Computed values

Cs3MoO3H3 [#146] (under uniaxial strain of -1% in the [1-100] direction) was studied in WC (remark: doubtful), where its hole conductivity effective mass (directional harmonic mean) equals 9.219 mₑ.
Within rev-vdW-DF2, Ta2NbSbO10 [#6] (+4.5% biaxial strain parallel to (010), zero out-of-plane strain) (remark: doubtful) is found to have a hole conductivity effective mass (directional harmonic mean) of 5.436 mₑ.
Within AM05, demicheleite-(I) (BiSI) is found to have a hole conductivity effective mass (directional harmonic mean) of 0.946 mₑ.
Within MVS, BeCdHgSe3 [#156] (-1% isotropic strain within the (0001) plane) is found to have a hole conductivity effective mass (directional harmonic mean) of 0.388 mₑ.